When β-Mo₂N(001) deposited on pyrite-type RuSe₂(100) is calculated with r2SCAN+rVV10, the shortest distance across is 2.50 Å and the interface dipole is -1.03 eV.